First-principles data

Task: estimate the r2SCAN+rVV10 result for ClF₃ on the GaN(0001) surface with 3/4 ML OH and 1/4 ML H₂O on the top Ga atoms (coverage 0.95 per nm², intact) (remark: not checked against measurements; the slab has an unscreened polarization field; the surface is metastable, as it has a lower form; at best metastable, as a reacted form is lower in r2SCAN+rVV10).
Answer: adsorption energy (negative if bound) -0.97 eV

Q: What does RPBE//rev-vdW-DF2 give for adsorbed IrCl₃ on Ir(111) with preadsorbed Al at 11.6 atoms/nm² (1.03 nm² cell) (remark: the same calculation in rev-vdW-DF2 missed its lab check on clean surfaces; an adsorbed state may be short-lived; it may split as it lands; the search may have missed a lower arrangement of the layer)?
A: The adsorption energy E_ads (negative = bound) is -4.64 eV.

Q: What does r2SCAN+rVV10//rev-vdW-DF2 give for Zn(C₂H₅)₂ on the (111) surface of platinum (remark: the same calculation in rev-vdW-DF2 missed its lab check; some starts fell apart, so it may be short-lived)?
A: The adsorption energy E_ads (negative = bound) is -1.93 eV and the formation energy E_f with respect to solid zinc and gaseous CH₄ and H₂ is 2.29 eV.

Task: estimate the RPBE//rev-vdW-DF2 result for SiHCl₃(ads) on CoSi(100) (Co/Si-terminated, precovered with Cp at 1.9 × 10¹⁴ cm⁻²) (1.56 nm² cell) (remark: the same calculation in rev-vdW-DF2 missed its lab check on clean surfaces).
Answer: adsorption energy E_ads (negative = bound) 0.25 eV

Q: What does optB88-vdW//rev-vdW-DF2 give for Ni(CO)₄ on the Al/Ni-terminated (110) surface of NiAl at an initial CH₃CH(CH₂)CH₃ coverage of 2.1 nm⁻² (0.94 nm² cell) (remark: the same calculation in rev-vdW-DF2 missed its lab check on clean surfaces; an adsorbed state may be short-lived)?
A: The adsorption energy E_ads (negative = bound) is -1.53 eV and the ΔE_ads relative to the clean surface (positive = weaker adsorption) is 0.14 eV.

Task: estimate the optB88-vdW//rev-vdW-DF2 result for SiCl₄ adsorbed on I-precovered (5.2 nm⁻²) Si-terminated NbSi₂(101̄2) (1.53 nm² cell) (remark: the same calculation in rev-vdW-DF2 missed its lab check on clean surfaces).
Answer: adsorption energy E_ads (negative = bound) -0.61 eV and ΔE_ads relative to the clean surface (positive = weaker adsorption) -0.09 eV

Task: estimate the rev-vdW-DF2//r2SCAN+rVV10 result for InMe3 adsorbed on α-quartz SiO2(10-10) with 7.6 vicinal silanols per nm² (coverage 0.76 per nm², intact) (remark: the same calculation in r2SCAN+rVV10 missed its lab check).
Answer: adsorption energy (negative if bound) -0.60 eV

Q: What does rev-vdW-DF2 give for SiHCl₃ on Ni/Si-terminated NiSi(111) with preadsorbed acac (1.9 nm⁻²) (1.54 nm² cell, acac: acetylacetonate) (remark: this method missed its lab check on clean surfaces)?
A: The adsorption energy E_ads (negative = bound) is -0.48 eV.